[ωB97M-V//r2SCAN+rVV10] bare monoclinic ZrO2(-111), etch step CH3Cl(g) → CH3 (on 1 O) + Cl (on 1 Zr) (CH3Cl breaking its C-Cl bond), 1.33 nm² cell (remark: not checked against measurements): energy barrier from the adsorbed state = 1.57 eV, E_TS − E_separated reactants = 0.79 eV, reverse barrier = 2.36 eV, overall activation energy, taken as the largest climb from any state to a later one = 1.57 eV
[r2SCAN+rVV10//rev-vdW-DF2] CH₂N on Si-terminated tetragonal WSi₂(112) (remark: the same calculation in rev-vdW-DF2 missed its lab check): formation energy (gas-phase references: CH₄, NH₃, H₂) = 0.99 eV
[transition-state theory on ωB97M-V//r2SCAN+rVV10] amorphous TiO₂ film surface with an areal OH density of 4.1/nm², reaction OH* + BuSH → SBu* + H2O (BuSH = butanethiol), 10 Pa gas pressure, 1.46 nm² cell (remark: r2SCAN+rVV10 missed its lab check on sticking probabilities; one patch of a glass that a learned potential made): Arrhenius activation energy of the reaction from the adsorbed state at 250 °C = 0.45 eV, common logarithm of the forward reaction rate coefficient (per second, from the adsorbed state) at 250 °C = 7.5, log10 of the reactive uptake coefficient at 250 °C = -2.9
[transition-state theory on rev-vdW-DF2//r2SCAN+rVV10] bare W(110) slab, isopropoxodimethylaluminium adsorbed on a full inhibitor layer of acetylacetone (enol) (bound by Hacac → C5H7O2* + ½ H2; 2.7 per nm²), less one molecule per cell,, 10 Pa gas pressure, 1.48 nm² cell (remark: not checked against measurements; with estimated vibrations): lg θ_eq for molecular adsorption at 250 °C, with no reactions considered = 0.0
[RPBE//rev-vdW-DF2] the reaction Ti(CH3NCH2)(N(CH3)2)2(Cp)* → Ti(N(CH3)2)2(Cp)* + CH3NCH2* on Al-terminated γ-TiAl(110) (remark: may include the slab's own magnetism; the program warned about an electronic state): E_TS − E_IS, with the adsorbed reactant as initial state = 0.58 eV
[transition-state theory on HSE06-D3(BJ)//r2SCAN+rVV10] amorphous Si₃N₄ with 4.3 NH₂ and 4.3 NH per 100 Å² of surface, (1-ethyl-1,4-cyclohexadiene)(ethylbenzene)ruthenium adsorbed on a full inhibitor layer of acetic acid (bound by AcOH + NH2* → C2H3O2* + NH3; 4.3 per nm²), less one molecule per cell,, 10 Pa gas pressure, 1.16 nm² cell (remark: not checked against measurements; crowded by its periodic images; one patch of a glass that a learned potential made; the slab has a lower form; with estimated vibrations): lg θ_eq for molecular adsorption at 250 °C, with no reactions considered = -6.4
[r2SCAN+rVV10] ZrCp(NMe2)3 adsorbed on AlN(0001), with NH2 on three in four of the top Al atoms and NH3 on the rest, coverage 1.00 × 10¹⁴ cm⁻², molecular state (remark: the slab has an unscreened polarization field): net charge of the adsorbed species by Bader partitioning = -0.01 e, vacuum energy level shift on adsorption = -0.05 eV
[RPBE//rev-vdW-DF2] the reaction SiCl3CH3* → CH3* + SiCl3* on Ru(0001) (remark: further bonds break past the saddle): E_TS − E(gas-phase reactant) = 1.33 eV
[GGA-PBEsol] hydroxylated α-Al₂O₃(0001) surface with 15.3 bridging OH groups per nm², band of the bend of OH bonded to two Al (the 2nd highest in wavenumber of 3 such; 2 modes per cell) at the reacting site before the step O-H* + O-HfCl3* → (O)2HfCl2* + HCl (earlier: HfCl4 binds at O-H and loses Cl as HCl), computational cell 1.4 nm² in area (remark: not checked against measurements): IR band intensity per simulation cell (electric field along the surface normal) = 49 km/mol
[r2SCAN meta-GGA] N dangling bond (backed by three Ga) with added H near the interface of SiO2 on GaN(1-100), depth in GaN = 1.0 Å, relative to interface 1 (remark: one site in one model; a lower structure may be missing; not checked against measurements): final-minus-initial energy of the passivation reaction, exchanging atoms with molecular H₂, at E_F = E_v + E_g/2 of GaN = -2.29 eV
[HSE06 on r2SCAN geometries] InGaZnO₄ (amorphous), O atom (neighbours Ga at 1.93 Å (which has 4 O), Zn at 1.94 Å (4 O), Ga at 2.16 Å (4 O), In at 2.17 Å (5 O); 2.1 Å from the defect) at an O vacancy (charge +1; the missing O was bonded to 1 Ga and 2 Zn; nearest metals Zn at 1.8 Å, Ga at 1.8 Å, Zn at 2.3 Å, Zn at 2.6 Å and Zn at 3.2 Å) (remark: a learned potential made the glass; it may ionize in a larger cell; this form is never the stable one in HSE06): N_s↑ − N_s↓ in the atom's PAW sphere = 0.008 electrons, atomic p spin population (PAW sphere) = 0.045 electrons
[r2SCAN-D4/SMD//B3LYP-D4 with no outer waters and a literature proton hydration energy] formation of neutral [FeCl(OH)(H₂O)₄] and H⁺ from the [FeCl(H₂O)₅]⁺ cation in water (remark: the same calculation in ωB97M-V/SMD missed its lab check; the method's mean absolute error on like measurements is 4.0 log units): −log₁₀ K_a (T = 25 °C) = 10.1
[HSE06-D3(BJ)//r2SCAN+rVV10 with a CCSD(T) cluster correction] geminal-silanol-terminated α-quartz SiO₂(0001) (9.7 OH nm⁻²), etch step (*O)2SiF2 + CF4(g) → (*O)SiF3 + *OCF3 (CF4 breaking the Si-O back bond), simulation box with 1.44 nm² in-plane area (remark: not checked against measurements): adsorption energy E_ads before reaction (negative = exothermic) = -0.13 eV, energy of the product state with respect to the non-interacting reactants = 2.01 eV
[ωB97X-D3(BJ)] gaseous ZnMe2(PH3)⁺, doublet, cation of: dimethyl(phosphine)zinc: zero point energy (ZPE) = 2.623 eV
[r2SCAN+rVV10] Si_Ga at the 180° domain wall parallel to (213̄0) in hexagonal wurtzite GaN, IDB* inversion domain boundary, kinks every 2½ unit cells, wall step by motion of these kinks, defect charge +1, 1 defect per 87 Å² of wall (remark: not checked against measurements; uncorrected for its images' field, which can attract the wall): binding energy between defect and domain wall, E_b > 0 for attraction = 0.191 eV, magnitude of ΔE between the domains on either side of the wall = 0.000 eV
[r2SCAN meta-GGA] random zinc-blende In0.5Ga0.5P alloy: average Bader atomic charge of Ga = 0.93 e, average Bader atomic charge of In = 0.97 e, average Bader atomic charge of P = -0.95 e
[r2SCAN meta-GGA] Ga-Zn-O in the amorphous phase (Ga:Zn at. ratio 5:1), O atom (bonded to 2 Ga and 1 Zn; 2.82 Å from the defect) at an O vacancy (charge 0; the missing O was bonded to 3 Ga; nearest metals Ga at 1.5 Å, Ga at 1.9 Å, Ga at 2.5 Å, Ga at 3.1 Å and Ga at 3.5 Å) (remark: such values missed their lab check; a learned potential made the glass): ¹⁷O quadrupole coupling constant (C_Q) = 5.10 MHz, EFG asymmetry parameter η = 0.11
[binary-encounter-Bethe (BEB) theory on Hartree-Fock orbitals with an ωB97M-V threshold] gaseous Ru(CO)2(N2), name: dicarbonyl(dinitrogen)ruthenium (remark: not checked against measurements; Hartree-Fock's electronic state may differ from DFT's): maximum total electron-impact ionization cross section = 14.0 Å², electron kinetic energy at the ionisation cross-section peak (E_peak) = 87 eV
[harmonic transition-state theory on RPBE//rev-vdW-DF2] the reaction Mo(PF3)2* → Mo(PF3)* + PF3* on Si-terminated Mo3Si(110): base-10 logarithm of the forward reaction rate constant in s⁻¹ at 200 °C = 2.6, base-10 logarithm of the forward reaction rate constant in s⁻¹ at 300 °C = 4.6, base-10 logarithm of the forward reaction rate constant in s⁻¹ at 400 °C = 6.0, common logarithm of the rate constant of the back reaction in s⁻¹ per site, at 300 °C and unit coverages = 3.9
[rev-vdW-DF2//r2SCAN+rVV10] clean Ge(001)-2×1, with its top layer of Si, reaction Si2H6(g) → Si2H5* + H* (dissociative adsorption) at the two atoms of one dimer (bare Si and bare Si), 2.56 nm² cell (remark: r2SCAN+rVV10 missed its lab check on barriers): energy barrier measured from the adsorbed state = 0.28 eV, E_TS − E(separated reactants) = -0.26 eV, reverse barrier = 1.92 eV, overall reaction barrier, maximum energy rise from any state to a subsequent state = 0.28 eV
[ωB97M-V//ωB97X-D3(BJ)] gaseous C2F4, name: tetrafluoroethylene: IE_v = 10.34 eV, adiabatic ionization energy = 9.77 eV
[transition-state theory on optB88-vdW//r2SCAN+rVV10] wurtzite CoO(0001) with 5.7 bridging OH per nm² (a model of native cobalt oxide), reaction O-H* + Hf(OiPr)4 → O-Hf(OiPr)3* + iPrOH (Hf(OiPr)4 = tetraisopropoxohafnium), 10 Pa gas pressure, 1.40 nm² cell (remark: not checked against measurements; this method nearly closes the oxide's gap): E_A (Arrhenius) for volatile product desorption at 250 °C = 0.60 eV, base-10 logarithm of the product desorption rate constant in s⁻¹ at 250 °C = 11.4
[ωB97M-V/SMD//B3LYP-D4] first transition state in the aqueous cleavage of the Si-N bond of Si(NH2)3-N(SiH3)2 (a cluster model of silicon nitride) by HF with acetic acid, 3 further explicit waters, etchant at 1 mol/L, its parts already together, associative path; at this point: Si-F forms: Wiberg bond order (WBO) of the silicon–nitrogen bond to the leaving group = 0.69, partial charge on the central Si from IAO population analysis = 1.73 e, leaving N atom charge (IAO) = -1.33 e, bond order (Wiberg) of the nascent Si–F bond = 0.19
[PBEsol ΔSCF on r2SCAN geometries] HfZrO4 (Pc), Mg on Hf's site next to interstitial H, polar orthorhombic phase, Hf and Zr in alternate (001) planes, charge -1, atom: O with 1 H at 0.97 Å, 1 Mg at 2.13 Å, 1 Hf at 2.24 Å and 1 Zr at 2.31 Å, 1.0 Å from the defect (remark: such values missed their lab check): O 1s core-level shift relative to the same site in the perfect crystal = 1.56 eV, O 1s XPS chemical shift vs. the mean of all oxygen sites in the defect-free crystal = 1.33 eV